{"formula": "MgCr2Pt9", "sg": "P4/mmm", "xc": "r²SCAN", "total magnetic moment per atom [μ_B/atom]": 0.00}
{"formula": "Fr2RbFeF6", "sg": "Fm-3m", "xc": "r²SCAN+U", "total magnetic moment per atom [μ_B/atom]": 0.50}
{"formula": "ScMnGe₂", "sg": "Immm, no. 71", "xc": "r²SCAN", "total magnetic moment per atom [μ_B/atom]": 0.80}
{"formula": "V₄FeIr₅", "sg": "P4/mmm, no. 123", "xc": "r²SCAN", "total magnetic moment per atom [μ_B/atom]": 0.00}
{"formula": "RaCr(AsO₄)₂", "sg": "C2/m, no. 12", "xc": "r²SCAN+U", "total magnetic moment per atom [μ_B/atom]": 0.00}
{"formula": "GdSI", "sg": "Pmmn, no. 59", "xc": "r²SCAN+rVV10", "total magnetic moment per atom [μ_B/atom]": 0.00}
{"formula": "FePd₂Cu", "sg": "I4/mmm, no. 139", "xc": "r²SCAN", "total magnetic moment per atom [μ_B/atom]": 0.99}
{"formula": "Ni₈Pt₂Si", "sg": "C2/m, no. 12", "xc": "r²SCAN", "total magnetic moment per atom [μ_B/atom]": 0.42}